PBEsol + defect scattering theory predicts that off-center C on the Si site in Mo3Si (Pm-3n) (remark: not checked against measurements) has a residual resistivity per atomic percent in the dilute limit of 6.05 μΩ cm per at.%.
PBEsol + defect scattering theory predicts that interstitial O in Al2Ca (Fd-3m) (remark: not checked against measurements) has a residual resistivity per atomic percent in the dilute limit of 11.8 μΩ cm per at.%.